formula  symmetry  case  measured  theory  remark  result
Hg2InGa2AlS8  C2/m  (110) surface  -  HSE06, as a correction to r2SCAN+rVV10  -  ionisation energy by HSE06 at the most stable face 6.71 eV; electron affinity by HSE06 4.79 eV
Ac7ZnGa3ThN12  P-1  (010) surface  -  HSE06, as a correction to r2SCAN+rVV10  -  ionisation energy by HSE06 at the most stable face 3.89 eV; electron affinity by HSE06 1.11 eV
NaLiHgSiS4  I-4  (001) surface  -  HSE06, as a correction to r2SCAN+rVV10  from the mean of two faces 1.4 eV apart; about 0.5 eV more on a face of like energy  ionisation energy by HSE06 at the most stable face 6.23 eV; electron affinity by HSE06 2.96 eV
HgZn2(SH)S2Cl  P21/m  (001) surface  -  HSE06, as a correction to r2SCAN+rVV10  about 1.1 eV less on a face of like energy  ionisation energy by HSE06 at the most stable face 7.37 eV; electron affinity by HSE06 4.74 eV
Sr₃ONF(001) surface  Pnma, orthorhombic  -  -  HSE06, as a correction to r2SCAN  -  ionisation energy by HSE06 at the most stable face 3.12 eV; electron affinity by HSE06 0.20 eV
La4Hf3O12  P-1  (02-1) surface  -  HSE06, as a correction to r2SCAN  -  ionisation energy by HSE06 at the most stable face 6.64 eV; electron affinity by HSE06 0.99 eV
La₂O₂(CN₂)  Cmce, orthorhombic  (100)-oriented surface  -  HSE06, with the vacuum from r2SCAN  -  ionisation energy by HSE06 at the most stable face 7.13 eV; electron affinity by HSE06 2.29 eV
LaO(NO₃)  P-62c, hexagonal  (10-10)-oriented surface  -  HSE06, with the vacuum from r2SCAN  -  ionisation energy by HSE06 at the most stable face 5.73 eV
HgCdZn(SH)S₂Cl(001) surface  P-1, triclinic  -  -  HSE06, as a correction to r2SCAN+rVV10  about 1.2 eV less on a face of like energy  ionisation energy by HSE06 at the most stable face 7.59 eV; electron affinity by HSE06 5.08 eV
Cd₄(OH)S₃Br(001) surface  P2₁/m, monoclinic  -  -  HSE06, as a correction to r2SCAN+rVV10  -  ionisation energy by HSE06 at the most stable face 7.47 eV; electron affinity by HSE06 5.08 eV
cesium telluride Cs₂Te  Pnma, orthorhombic  (001)-oriented surface  Cs2Te (Pnma): ionisation energy = 3.5 eV (photoemission threshold), electron affinity = 0.2 eV  HSE06, as a correction to r2SCAN+rVV10  edges about 0.7 eV deeper on a face of like energy  ionisation energy by HSE06 at the most stable face 3.26 eV; electron affinity by HSE06 0.61 eV
cadmium titanium sulfide Cd₂TiS₄  I-42m, tetragonal  (101)-oriented surface  -  HSE06, as a correction to r2SCAN+rVV10  -  ionisation energy by HSE06 at the most stable face 7.18 eV; electron affinity by HSE06 4.67 eV
cesium dysprosium oxide CsDyO₂  P6₃/mmc, hexagonal  (0001)-oriented surface  -  HSE06, as a correction to r2SCAN  4f levels left out  ionisation energy by HSE06 at the most stable face 2.55 eV; electron affinity by HSE06 -1.63 eV